one platinum atom incorporated on the titanium sublattice of TiSi at 5.1 Å below the Si/Ti-terminated (210) face, b shortest, a longest axis (b < c < a) | rev-vdW-DF2 | Δz of Pt from the topmost clean-surface atoms (positive outward) -5.14 Å | off-site displacement of Pt 0.08 Å | d_min(Pt–Si) 2.50 Å | net Bader charge of Pt -1.05 e | maximum displacement of the host atoms 0.06 Å
platinum replacing one titanium atom 4.6 Å below the C54 TiSi2(131) surface terminated by silicon and titanium, shortest axis a, longest axis c | rev-vdW-DF2 | Δz of Pt from the topmost clean-surface atoms (positive outward) -4.59 Å | off-site displacement of Pt 0.03 Å | d_min(Pt–Si) 2.56 Å | net Bader charge of Pt -1.14 e | maximum displacement of the host atoms 0.31 Å